DFT results

- a-SiOCN (11 at.% H, Si₄₀O₄₀N₁₈C₁₀H₁₄ supercell), reaction Si-O + NH3 → Si-NH2 + H-O of one molecule with one Si-O bond, min. found across such bonds: r2SCAN on r2SCAN+rVV10 geometries (remark: barely checked against measurements; the glass is a bond-switching model; probably about 0.2 eV too low, to judge by coupled cluster on molecules) transition-state energy (relative to the free gas and the empty glass) 0.52 eV
- clean (110)-oriented RuAl surface, surface Ru atom (bonded to 6 Al and 4 Ru, and to O of the adsorbate; 0.1 Å above the adsorbate-free surface's top heavy atom) beside intact adsorbed H2O, surface concentration Γ = 1.00 nm⁻²: r2SCAN ΔSCF on r2SCAN+rVV10 geometries (remark: its lab check passed, but had no case like this) core-level Ru 3d5/2 binding-energy shift (relative to the substrate's own line) 0.11 eV, initial-state part of the Ru 3d5/2 shift (relative to the substrate's own line) 0.26 eV, final-state (screening) part of the Ru 3d5/2 shift (relative to the substrate's own line) -0.15 eV
- an adlayer of CH3 on N/Ti-terminated TiN(100), 1.07 nm² cell: rev-vdW-DF2 (remark: not checked against measurements) mean adsorption energy per adsorbate (negative if bound) (0.9 per nm²) -1.82 eV, mean adsorption energy per adsorbate (negative if bound) (2.8 per nm²) -1.81 eV, mean adsorption energy per adsorbate (negative if bound) (5.6 per nm²) -1.77 eV, mean adsorption energy per adsorbate (negative if bound) (6.5 per nm²) -1.72 eV, mean adsorption energy per adsorbate (negative if bound) (7.5 per nm²) -1.66 eV, mean adsorption energy per adsorbate (negative if bound) (8.4 per nm²) -1.57 eV
- hydroxylated monoclinic-phase HfO₂ (001), bridging OH site density 7.6 per nm², reaction O-H* + O-HfCl3* → (O)2HfCl2* + HCl (later ligand exchange; following O-H* + HfCl4 → O-HfCl3* + HCl; the grafted Hf is bonded to two O and one OH of the surface; one surface proton has also moved), 1.06 nm² surface cell: rev-vdW-DF2//r2SCAN+rVV10 (remark: not checked against measurements) reaction energy (to the separated products, at the best site found) 1.42 eV
- bare, flat (100) face of bcc tungsten, 1×1 lateral periodicity: LAK + Boltzmann transport (remark: the same calculation in r2SCAN missed its lab check; the bare face reconstructs in a wider cell) diffuseness 1 - p of electron scattering (share of drift momentum lost, 0 if specular) 0.666, added resistivity times thickness per surface of a thick film 15.27 μΩ cm nm, diffuseness 1 - p of electron scattering (share of drift momentum lost, 0 if specular) (before relaxation) 0.581, added resistivity times thickness per surface of a thick film (if it were fully diffuse) 22.93 μΩ cm nm
- Pt₂CaGe₂ in P4/nmm, tetragonal, r2SCAN-relaxed structure: r2SCAN + spin-orbit coupling + Boltzmann transport with a constant relaxation time (remark: the same calculation in r2SCAN missed its lab check on Hall coefficients for a constant mean free path; the mean Hall coefficient's sign depends on the scattering that is assumed; so anisotropic that a polycrystal's value can lie far from the mean) ordinary weak-field Hall coefficient at 295 K (negative if electron-like) (field along a) -0.201 ×10⁻¹⁰ m³/C, ordinary weak-field Hall coefficient at 295 K (negative if electron-like) (field along c) -0.351 ×10⁻¹⁰ m³/C, ordinary weak-field Hall coefficient at 295 K (negative if electron-like) (averaged over directions) -0.251 ×10⁻¹⁰ m³/C
- a-InGaZnO (In:Ga:Zn = 2:2:1), Zn atom (bonded to 5 O; 2.50 Å from the defect) at interstitial H (charge +1; as a hydroxyl; nearest metals Ga at 2.3 Å, Ga at 2.3 Å, Zn at 2.4 Å, Zn at 2.5 Å and In at 2.6 Å): DFT-r2SCAN (remark: such values missed their lab check; a learned potential made the glass; includes a lasting rearrangement of the glass) quadrupole coupling C_Q of ⁶⁷Zn -22.3 MHz, field-gradient asymmetry η 0.46
- methylated amorphous SiO2 (a model of SiOCH), with 2.8 Si-CH3 and 1.4 OH per nm², trimethoxy(propyl)silane adsorbed, 1.45 nm² cell, gas at 10 Pa: transition-state theory on rev-vdW-DF2//r2SCAN+rVV10 (remark: not checked against measurements; one patch of a glass that a learned potential made; the slab may have a lower form) log10 of the equilibrium fractional coverage by the intact molecule, ignoring reactions (250 °C) -7.4
- a-Al₂O₃ on a-InGaZnO₄, model's 4 O atoms bonded to three In and one Zn in the amorphous InGaZnO4 in a stack: PBEsol on HSE06 geometries (remark: atoms' shifts narrowly missed their lab check; one small model of the interface) mean initial-state O 1s binding-energy shift (relative to the mean line inside the amorphous InGaZnO4) -0.04 eV, lowest initial-state O 1s binding-energy shift (relative to the mean line inside the amorphous InGaZnO4) -0.23 eV, highest initial-state O 1s binding-energy shift (relative to the mean line inside the amorphous InGaZnO4) 0.08 eV
- MgAl2O4 spinel in Fd-3m, interstitial Cl: DD-RSH-CAM (remark: a lower state may be missing; a further charge may be stable; the carriers may be the host's own; a charge may not be stable; this method missed its lab check) highest stable charge 3 e
- reaction Ni(Me-amd)* + O* → Ni* + CH3NC(CH3)(O)NCH3* on Ni(111), Me-amd: N,N'-dimethylacetamidinate: optB88-vdW//rev-vdW-DF2 (remark: this method puts whole depositions too far uphill) reaction energy (each species adsorbed separately) 1.53 eV
- wurtzite-type GaN with yttrium substituted on 33.3% of the cation sites, (0001) epitaxial film, 0% biaxial strain, alloy modeled by one Ga₃₂Y₁₆N₄₈ SQS: DFT-r2SCAN (remark: not checked against measurements) electromechanical coupling kt² 10.2 %
- dissociative (e,2e) ionization of gas-phase MoO₂Cl(OH) to OH⁺ and neutral MoO₂Cl: r2SCAN-D4//ωB97X-D3(BJ) (remark: not checked against measurements) thermochemical threshold energy at 0 K 17.66 eV
- Ru(0001) with 1.0 F per nm² on its terrace, etch step *RuF5 + *F → RuF6(g) (the Ru is an adatom, and takes F from the terrace), 1.01 nm² cell: rev-vdW-DF2//r2SCAN+rVV10 (remark: not checked against measurements) reaction energy (to the adsorbed product in its lowest form found) 1.40 eV
- gas-phase reaction SiCl3OCH(CH2N(CH3)2)(CH3) → CH3N(CH3)CH2CHCH2 + SiCl3OH: r2SCAN+rVV10//PBE0-D3(BJ) (remark: the same calculation in ωB97M-V missed its lab check on main-group barriers) activation enthalpy at 298 K (one step) 208.0 kJ/mol
- third transition state of the Si-Ge bond rupture mechanism in the wet etching of SiGe by aqueous HF₂⁻ (cluster model SiH₂(GeH₃)-GeH₃), 3 further explicit waters, etchant at 1 mol/L, associative path; at this point: Si-F forms and H transfer: ωB97M-V/SMD//B3LYP-D4 intrinsic atomic orbital charge on the central Si 0.94 e, intrinsic atomic orbital charge on the leaving Ge -0.38 e, Si-F Wiberg bond order (forming bond) 0.14
- ZnGaInO₄ in P2/m, monoclinic, substitutional yttrium on the gallium site (YGa), Ga and Zn ordered in rows, charge 0, atom: O with 1 Ga at 1.86 Å, 2 Zn at 1.95 to 2.29 Å and 1 Y at 2.14 Å, 2.1 Å from the defect: DFT-r2SCAN Bader charge of O (ground state) -1.33 e, change in the Bader charge of O (from the perfect crystal) -0.03 e
- Br atom transfer from adsorbed SiBrCl₂ to the Si-terminated C54-TiSi₂(111) surface, leaving SiCl₂*: RPBE//rev-vdW-DF2 activation barrier from the adsorbed reactant 0.05 eV
- an O vacancy holding two H in amorphous In-Ga-Zn oxide (In:Ga:Zn = 2:1:3), mean over sites: HSE06 + transition-state theory with r2SCAN prefactors (remark: a learned potential made the glass; not checked against measurements; a larger cell would probably lower r2SCAN's barrier at some sites) log10 of the lowest-barrier hop's rate per second (charge 0, from two H on metals to one H on metal and a hydroxyl, at 100 °C) -0.7, log10 of the lowest-barrier hop's rate per second (charge 0, from two H on metals to one H on metal and a hydroxyl, at 250 °C) 3.2, log10 of the lowest-barrier hop's rate per second (charge 0, from two H on metals to one H on metal and a hydroxyl, at 400 °C) 5.4
- dissociative (e,2e) reaction of gas-phase SnFCl₃ leading to neutral SnFCl₂ and the Cl⁺ ion: ωB97M-V//ωB97X-D3(BJ) (remark: not checked against measurements) thermochemical threshold energy at 0 K 16.55 eV
- 4H-SiC, substitutional oxygen on the carbon site adjacent to a vacancy on the carbon sublattice (OC–VC), 4H polytype, charge +1, spin 1/2, on the hexagonal site of C and the quasi-cubic site of C, about Cs symmetry, nucleus: Si with 4 C at 1.88 to 1.93 Å, 3.12 Å from the atom with the most spin, mean of 2 alike: r2SCAN on HSE06 geometries (remark: rough, as it's sensitive to the k-mesh; the isotropic part lacks core polarization) isotropic ²⁹Si hyperfine coupling a -7.26 MHz, axial ²⁹Si hyperfine coupling b (A∥ = a + 2b) -1.00 MHz
- Al₃Ti in I4/mmm, tetragonal, fluorine at an interstitial site (Fᵢ), p(HF) = p(H₂) = 1 bar, assuming no compound formation: PBEsol on rescaled r2SCAN geometries (remark: not checked against measurements) log10 of the solubility in F atoms per host atom (100 °C) -23.9, log10 of the solubility in F atoms per host atom (400 °C) -15.1, log10 of the solubility in F atoms per host atom (800 °C) -11.0
- NiSi2, open step along [11-2] on the (111) surface, fluorite structure, unreconstructed, terrace ending in a whole Si-Ni-Si layer, one layer high, from the vicinal (021) surface with terraces 3.8 Å wide, second lowest-energy edge termination in PBEsol at midway chemical potentials, whose least coordinated atom is Ni with 4 neighbours, with 1 fewer Si atom per period than the crystal and its terraces would have: RPBE on rescaled PBEsol geometries (remark: the same calculation in r2SCAN+rVV10 missed its lab check) step formation energy per period (chemical potentials midway between the pure elements' limits) 798 meV, step formation energy per length (chemical potentials midway between the pure elements' limits) 119.0 meV/Å, step formation energy per period (Ni-rich, at pure Ni's chemical potential) 564 meV, step formation energy per period (Si-rich, at pure Si's chemical potential) 1032 meV
- otherwise H-covered In0.25Ga0.75N(0001), reaction Mg(C5H5)2(g) + NH2* → NH(MgC5H5)* + C5H6(g) (exchange with a surface group; the two bonds swap partners) at a surface Ga atom, H on three top atoms in four, a neighbouring Ga bears H, 1.11 nm² cell: RPBE//r2SCAN+rVV10 (remark: not checked against measurements; a barrierless path may exist; a higher saddle may lie on the way; one random arrangement of the alloy; the saddle covers only a later part of the step) activation barrier (from an intermediate) 1.23 eV, transition-state energy (relative to the separated reactants) 1.02 eV, reverse barrier (from an intermediate) 0.88 eV, overall barrier (largest rise from any state to a later one, desorption included) 1.23 eV